DFT results

amorphous Si3N4 with 4.3 NH2 and 4.3 NH per nm², reaction N-H* + HfCl4 → N-HfCl3* + HCl at a full inhibitor layer of trichloro(propyl)silane (bound by Si(nPr)Cl3 + H* → SiC3H7Cl2* + HCl; 2.6 per nm²), 1.16 nm² cell, gas at 10 Pa | transition-state theory on ωB97M-V//r2SCAN+rVV10 (remark: not checked against measurements; an unconfirmed saddle; its edge-sharing tetrahedra may be unusually reactive; one patch of a glass that a learned potential made; the slab has a lower form; with estimated vibrations) | Arrhenius activation energy of the reaction from the adsorbed state (250 °C) 2.08 eV | log10 of the rate constant of the reaction from the adsorbed state in s⁻¹ (250 °C) -6.9 | log10 of the reverse rate constant in s⁻¹ (250 °C) 2.3 | log10 of the reaction probability per collision (250 °C) -18.2
sinoite (Si2N2O), titanium replacing silicon, charge -2, spin 1, about C1 symmetry, nucleus: Si with 1 O at 1.64 Å and 3 N at 1.64 to 1.75 Å, 3.31 Å from the atom with the most spin | PBEsol on HSE06 geometries (remark: this charge is never the stable one; the ground state is unsure) | net spin on the atom (in its Voronoi cell) 0.020 electrons
isolated NH3 molecule on unsupported graphene with a V6 pore (one hexagon removed) terminated by 6 H atoms, one per edge atom | transition-state theory on HSE06-D3(BJ) on r2SCAN+rVV10 geometries (remark: not checked against measurements; rough, by a factor of ten or more; no tunnelling) | log10 of the rate of crossing the barrier through the sheet in s⁻¹ (per opening, from the gas at 1 bar, 25 °C) -28.7 | log10 of the rate of crossing the barrier through the sheet in s⁻¹ (per opening, from the gas at 1 bar, 400 °C) -10.2
monoclinic CuAl (space group C2/m), copper antisite on the aluminum site, crystallographic position 2d, occupied by Al in the ideal crystal, for the cell choice having β = 125° | LAK + defect scattering theory (remark: not checked against measurements) | residual resistivity in the dilute limit (averaged over directions) 2.82 μΩ cm per at.%
gaseous MnH, name: manganese monohydride | ωB97M-V without VV10//ωB97X-D3(BJ) (remark: not checked against measurements; a ground state's spin is unsure) | mean static electronic polarizability 8.61 Å³
amorphous SiO2 slab bearing 4.1 OH per square nanometer of surface, band of the rock of CH3 bonded to Si (the 2nd highest in wavenumber of 3 such; one mode per cell) at the reacting site after the step O-H* + SiMe3Cl → O-SiMe2Cl* + CH4, lateral cell size 1.5 nm² | r2SCAN+rVV10 (remark: not checked against measurements; one small patch, and a learned potential made the glass; the product may have lower forms) | infrared intensity (per cell, field normal to the surface) 0.1 km/mol
the reaction AlH3(N(CH3)3)* → AlH3* + N(CH3)3* on Ir(111) | harmonic transition-state theory on optB88-vdW//rev-vdW-DF2 (remark: the same calculation in rev-vdW-DF2 missed its lab check on barriers; it probably has a faster way to split; only an estimate, as no saddle converged) | log10 of the forward rate constant in s⁻¹ (200 °C) -3.6 | log10 of the forward rate constant in s⁻¹ (300 °C) -0.5 | log10 of the forward rate constant in s⁻¹ (400 °C) 1.7 | log10 of the reaction probability per collision from the gas (300 °C) 0.0
dissociative electron attachment to gas-phase GaH2(AsH3) yielding GaH(AsH3)⁻ + H | PBE0-D3(BJ)//ωB97X-D3(BJ) (remark: not checked against measurements) | thermochemical threshold energy at 0 K 1.51 eV